DFT results

Within GGA-PBEsol, SiTiC (No. 65) is found to have a compression modulus of 180 GPa.